Computed values

## interfacial Ge in the Mo(110)/Si3N4(0001) coincidence interface (beta polymorph of Si3N4), most stable site, one solute atom per 1.05 nm², matched at 15:2 surface cells, rotated by 19.5°, Si3N4 strained by 3.6% and 1.5%
r2SCAN results
remark: an idealized interface, with no sites tried inside the Si3N4
closest Ge-Mo separation at the solute atom: 2.61 Å
closest Ge-N separation at the solute atom: 3.13 Å
closest Ge-Si separation at the solute atom: 3.46 Å
Bader charge on the Ge solute atom: -0.45 e
Voronoi volume of the Ge solute: 17.7 Å^3